Computed values

Q: What does LDA give for Sc3ZnN [P63/m]?
A: The density of states N(E) averaged over approximately E_F ± 0.2 eV is 0.557 states/eV per atom.

Q: What does PBEsol give for tetragonal AlAsS4 [I-4] (remark: without LO-TO splitting)?
A: The highest-frequency Γ mode without LO–TO splitting is 448 cm^-1.

Task: estimate the PET-OMAD-S (machine-learned potential) result for tetragonal AgMgSr [P4/nmm].
Answer: volume per atom 27.5 A^3/atom

Q: What does B3LYP give for orthorhombic Ga4In2PAs5 [Pmm2]?
A: The calculated E_g is 0.79 eV.